Computed values

Formula; Case; Method; Remark; Hf IAO charge (ground state) [e]
o-Hf0.5Zr0.5O2(100) on a-SiO2; "Hf atom (bonded to 1 H at 1.98 Å and 7 O at 2.06 to 2.26 Å; bonded to the added H; 4.0 Å into the orthorhombic Hf0.5Zr0.5O2 from the interface) at interstitial H (charge -1; 4.1 Å into the orthorhombic Hf0.5Zr0.5O2 from the interface) in a stack"; HSE06; "one small model of the interface; the alloy is an ordered stand-in"; 1.41
all-amorphous HfO2-on-Al2O3 stack; "Hf atom (bonded to 6 O at 1.93 to 2.23 Å; 5.9 Å into the amorphous HfO2 from the interface) in a stack"; HSE06; one small model of the interface; 1.54
monoclinic HfO2(001)/amorphous SiO2 stack; "Hf atom (bonded to 6 O at 2.02 to 2.32 Å and 1 Hf at 3.73 Å; 2.1 Å from the defect's centre; 1.4 Å into the monoclinic HfO2 from the interface) at an O vacancy (charge 0; 1.8 Å into the monoclinic HfO2 from the interface) in a stack"; HSE06; one small model of the interface; 1.35
all-amorphous HfO2-on-In3GaZn2O8 stack; "Hf atom (bonded to 5 O at 1.95 to 2.15 Å and 1 F at 2.17 Å; bonded to the added F; 1.5 Å into the amorphous HfO2 from the interface) at an O vacancy with added F (charge +1; 0.6 Å into the amorphous In3GaZn2O8 from the interface) in a stack"; HSE06; "one small model of the interface; includes a wider rearrangement of the stack"; 1.58
all-amorphous La2O3-on-HfO2 stack; "Hf atom (bonded to 6 O at 2.02 to 2.35 Å; 5.0 Å into the amorphous HfO2 from the interface) in a stack"; HSE06; one small model of the interface; 1.50